Computed values

Q: What does HSE06 with r2SCAN's spin-orbit shift give for a bilayer with W0.75Mo0.25Te2 on top of phosphorene?
A: The calculated lower sheet's gap is 1.55 eV and the calculated upper sheet's gap is 1.22 eV.

Q: What does r2SCAN+rVV10 give for face-centered cubic Au(111) with a cubic LuPd(111) overlayer, lattice match 2?
A: The work of separation is 3.04 J/m², the shortest distance across is 2.75 Å and the contact potential is -2.39 eV.

Task: estimate the r2SCAN+rVV10 result for hexagonal WSe2(0001) with an orthorhombic RbO(011) overlayer.
Answer: work of separation 0.292 J/m², shortest distance across 3.40 Å and interface dipole -2.13 eV

Q: What does r2SCAN+rVV10 with HSE06 band edges give for anosovite-type Ta3N5(001) with an InSe(0001) (P63/mmc) overlayer?
A: The valence offset (film less substrate) is -0.674 eV and the conduction offset (film less substrate) is -1.79 eV.